Simulation summary

| Formula | Case | Method | Remark | Result |
|---|---|---|---|---|
| ZnTe (F-43m) with P on 6.25% of the Te sites (1.1×10²¹ cm⁻³) | periodic array of neutral dopants, at the undoped r2SCAN+rVV10 lattice, no spin-orbit coupling | DFT-r2SCAN | the same calculation in HSE06 missed its lab check | calculated dopant-induced band-gap change ΔE$_{g}$ between host-derived band edges -0.054 eV |
| baddeleyite (ZrO$_{2}$) | Nb$_{Zr}$–F$_{O}$ complex, charge +1, spin 1/2, on the O site with 3 Zr at a mean 2.09 Å, about C1 symmetry, nucleus: Zr with 7 O at 2.05 to 2.31 Å, 3.5 Å from the atom with the most spin | DD-PBE0 on HSE06 geometries | hardly checked against measurements for such a metal; the isotropic part is numerically unsure by about 3 MHz; the isotropic part lacks core polarization | isotropic hyperfine parameter a for zirconium-91 -5.04 MHz |